Calculated properties

4H-SiC(0001), with one H on each top Si atom, band of the rock of CH3 bonded to Si (the 2nd highest in wavenumber of 3 such; 2 modes per cell) at the reacting site after the step Si-H* + SiMe3(NMe2) → Si-SiMe3* + HNMe2, 1.0 nm² cell
functional: r2SCAN+rVV10
remark: the product may have lower forms
share of the named motion in the band: 74 %

InGaZnO4 (space group P2/m), Hf on In's site next to a vacancy of Zn, Ga and Zn ordered in rows, charge 0, spin 1/2, on the In site with 6 O at a mean 2.19 Å, about C1 symmetry, nucleus: O with 1 Hf at 2.00 Å and 2 In at 2.11 Å, 3.06 Å from the atom with the most spin
functional: r2SCAN on HSE06 geometries
remark: this charge is never the stable one; in a test radical the isotropic part was over 25% off the all-electron value
isotropic ¹⁷O hyperfine coupling a: -11.0 MHz
axial ¹⁷O hyperfine coupling b (A∥ = a + 2b): -7.63 MHz